Calculated properties

Within DFT-PBE, a Si_Sb center in Ga3PAsSb (No. 156) (1 in 4) (remark: doubtful: it includes the strain energy of another functional's geometry) is found to have a substitution energy of 0.36 eV.
Bi substituting for Pb in ScPb2TaO6 (Amm2) (1 in 6) was studied in DFT-PBEsol, where its substitution energy equals 1.48 eV.
Within SevenNet-0 (machine-learned potential), O substituting for N (next to 3 Mg and 2 Sn) in MgSnN2 (P-6m2) (1 in 16) is found to have a substitution energy of -3.34 eV.
Within SCAN, an As_Si center (site 6 of 6) in CSi3 (No. 156) (1 in 24) (remark: doubtful: it includes the strain energy of another functional's geometry) is found to have a substitution energy of 0.44 eV.
A S_Cl center in AgCl (No. 166) (under +2.4% of biaxial strain in the (111) plane, 1 in 16) was studied in SevenNet-0 (machine-learned potential) (remark: doubtful: it relaxed to a cell whose proportions differ from the given one's by over 8%), where its substitution energy equals 0.60 eV.
A S_Se center (2-fold site) in Ba3SrH6N2Se12 (No. 174) (1 in 12) was studied in revPBE+D3(BJ) (remark: doubtful: it includes the strain energy of another functional's geometry), where its substitution energy equals -0.53 eV.
Within revPBE+D3(BJ), an As_S center (next to 3 In) in InGaSSe (No. 156) (1 in 8) (remark: doubtful: it includes the strain energy of another functional's geometry) is found to have a substitution energy of 2.23 eV.
A N_C center (next to 3 Si) in ordered Ge0.5Si0.5C (No. 156) (1 in 18) was studied in PBE+D3(BJ), where its substitution energy equals 0.08 eV.
Within DFT-PBEsol, a Ta_Nb center (site 2 of 2) in NbSiC2 (No. 156) (1 in 8) (remark: doubtful: it includes the strain energy of another functional's geometry) is found to have a substitution energy of -0.21 eV.
In substituting for Al in zinc-blende AlP (F-43m) (1 in 16) was studied in PET-OMAD-S+D3(BJ) (machine-learned potential), where its substitution energy equals 0.77 eV.
Within rSCAN, a P_Se center in BiSbSeTe2 (No. 160) (1 in 7) (remark: doubtful: it includes the strain energy of another functional's geometry) is found to have a substitution energy of 1.57 eV.
A La_Y center in B1 YSb (1 in 16) was studied in WC (remark: doubtful: it includes the strain energy of another functional's geometry), where its substitution energy equals 0.11 eV.
Within DFT-r2SCAN, a C_N center (next to 1 Hf and 5 Ti) in ordered Hf0.5Ti1.5N (No. 38) (1 in 8) is found to have a substitution energy of 1.90 eV.
A Sb_Si center in Si2N2O (No. 36) (1 in 12) was studied in DFT-PBEsol, where its substitution energy equals 6.21 eV.
Within DFT-r2SCAN, Cu substituting for Zn in CsCl-type LaZn (Pm-3m) (1 in 16) is found to have a substitution energy of 0.49 eV.
Within DFT-PBE, a Ta_W center in WMoSe2Te2 (No. 156) (1 in 4) (remark: doubtful: it includes the strain energy of another functional's geometry) is found to have a substitution energy of -0.68 eV.
Ge substituting for Ga (site 5 of 5) in Ga5AlN6 (P3m1) (1 in 20) was studied in SevenNet-0 (machine-learned potential), where its substitution energy equals 1.13 eV.
Within MACE-MPA-0 (machine-learned potential), K on a lattice site in bcc elemental rubidium (substitution level 1/32) is found to have a substitution energy of 0.01 eV.
Within r2SCAN+rVV10, a Se_S center in V5S4 (No. 87) (1 in 12) (remark: doubtful: it includes the strain energy of another functional's geometry) is found to have a substitution energy of 0.90 eV.
Within DFT-PBE, Pb substituting for Sb in Ta3Sb (Pm-3n) (1 in 8) is found to have a substitution energy of 1.47 eV.
An O_H center in Li4RhH4 (No. 87) (1 in 16) was studied in DFT-PBE (remark: doubtful: it includes the strain energy of another functional's geometry), where its substitution energy equals -3.60 eV.
A Si_Ga center in GaBP2 (No. 160) (1 in 7) was studied in r2SCAN+D3(BJ) (remark: doubtful), where its substitution energy equals 0.74 eV.
Within DFT-PBEsol, a Sb_Si center in Co2ZrSi2 (No. 139) (1 in 10) is found to have a substitution energy of 2.20 eV.
A Si_C center in Ti2CN (No. 123) (1 in 8) was studied in vdW-DF2 (remark: doubtful: it includes the strain energy of another functional's geometry), where its substitution energy equals 4.18 eV.